DFT results

r²SCAN gives Al1 Ca2 Pt3 (R$\bar{3}$m, no. 166) an EFG V$_{zz}$ (Ca) of 0.26 ×10²¹ V/m², a quadrupole asymmetry parameter for calcium of 0.00, a Ca NQCC (absolute value) of 0.258 MHz, a highest-frequency Ca NQR line of 0.055 MHz, an EFG V$_{zz}$ (Al) of -2.34 ×10²¹ V/m² and a quadrupole asymmetry parameter for aluminum of 0.00.
r2SCAN+rVV10 predicts that C$_{13}$H$_{10}$CuN$_2$O$_4$ (P2$_1$, no. 4) has an EFG V$_{zz}$ (Cu) of -17.6 ×10²¹ V/m², a quadrupole asymmetry parameter for copper of 0.21, a Cu NQCC (absolute value) of 93.7 MHz and a highest-frequency Cu NQR line of 47.2 MHz.
r²SCAN gives As1 Sc1 Se1 (I4/mmm, no. 139) an EFG V$_{zz}$ (Sc) of 0.86 ×10²¹ V/m², a quadrupole asymmetry parameter for scandium of 0.00, a Sc NQCC (absolute value) of 4.55 MHz, a highest-frequency Sc NQR line of 0.976 MHz, an EFG V$_{zz}$ (As) of -27.2 ×10²¹ V/m² and a quadrupole asymmetry parameter for arsenic of 0.09.
r²SCAN gives CuSnIrS4 (Imma) an EFG V$_{zz}$ (Cu) of 0.74 ×10²¹ V/m², a quadrupole asymmetry parameter for copper of 0.36, a Cu NQCC (absolute value) of 3.92 MHz, a highest-frequency Cu NQR line of 2.00 MHz, an EFG V$_{zz}$ (Sn) of -6.37 ×10²¹ V/m² and a quadrupole asymmetry parameter for tin of 0.52.
r²SCAN predicts that Au1 Mg2 Pd5 (I4/mmm, no. 139) has an EFG V$_{zz}$ (Mg) of 0.18 ×10²¹ V/m², a quadrupole asymmetry parameter for magnesium of 0.24, a Mg NQCC (absolute value) of 0.875 MHz and a highest-frequency Mg NQR line of 0.259 MHz.
r²SCAN gives Nb1 Ni1 Zn1 (P$\bar{6}$2m, no. 189) an EFG V$_{zz}$ (Nb) of -2.05 ×10²¹ V/m², a quadrupole asymmetry parameter for niobium of 0.34, a Nb NQCC (absolute value) of 15.9 MHz, a highest-frequency Nb NQR line of 2.62 MHz, an EFG V$_{zz}$ (Zn) of 2.43 ×10²¹ V/m² and a quadrupole asymmetry parameter for zinc of 0.91.
r²SCAN predicts that As2 Ca1 Cu4 (R$\bar{3}$m, no. 166) has an EFG V$_{zz}$ (Ca) of -0.56 ×10²¹ V/m², a quadrupole asymmetry parameter for calcium of 0.00, a Ca NQCC (absolute value) of 0.555 MHz, a highest-frequency Ca NQR line of 0.119 MHz, an EFG V$_{zz}$ (As) of 1.31 ×10²¹ V/m² and a quadrupole asymmetry parameter for arsenic of 0.00.
r2SCAN+rVV10 predicts that Ba2 Bi2 Sr1 (P4/mbm, no. 127) has an EFG V$_{zz}$ (Ba) of -10.2 ×10²¹ V/m², a quadrupole asymmetry parameter for barium of 0.16, a Ba NQCC (absolute value) of 58.4 MHz, a highest-frequency Ba NQR line of 29.4 MHz, an EFG V$_{zz}$ (Sr) of 13.9 ×10²¹ V/m² and a quadrupole asymmetry parameter for strontium of 0.00.
r2SCAN+U+rVV10 gives Br6 Mo1 Tl1 (P$\bar{1}$, no. 2) an EFG V$_{zz}$ (Tl) of -10.3 ×10²¹ V/m² and a quadrupole asymmetry parameter for thallium of 0.65.
r2SCAN+rVV10 predicts that Rb2LaPaSe4 (P2/m) has an EFG V$_{zz}$ (La) of 4.14 ×10²¹ V/m², a quadrupole asymmetry parameter for lanthanum of 0.31, a La NQCC (absolute value) of 20.6 MHz and a highest-frequency La NQR line of 4.37 MHz.
r²SCAN predicts that Ag2 Eu1 Zn3 (P6/mmm, no. 191) has an EFG V$_{zz}$ (Eu) of 7.44 ×10²¹ V/m², a quadrupole asymmetry parameter for europium of 0.00, a Eu NQCC (absolute value) of 162 MHz, a highest-frequency Eu NQR line of 48.7 MHz, an EFG V$_{zz}$ (Ag) of -6.35 ×10²¹ V/m² and a quadrupole asymmetry parameter for silver of 0.00.
r2SCAN+rVV10 gives Ac1 Hf1 S6 U1 (P$\bar{3}$1c, no. 163) an EFG V$_{zz}$ (Ac) of -0.104 ×10²¹ V/m², a quadrupole asymmetry parameter for actinium of 0.24, an EFG V$_{zz}$ (Hf) of -4.69 ×10²¹ V/m², a quadrupole asymmetry parameter for hafnium of 0.00, a Hf NQCC (absolute value) of 382 MHz and a highest-frequency Hf NQR line of 81.9 MHz.